Q: What does MACE-MPA-0 (machine-learned potential) give for hexagonal BaSrH3NO6 in P-6 (remark: doubtful: the cell and its end members may not have kept one structure)?
A: The energy of mixing from Sr2H3NO6 and Ba2H3NO6 in the P-62m structure is 3.272 meV/atom.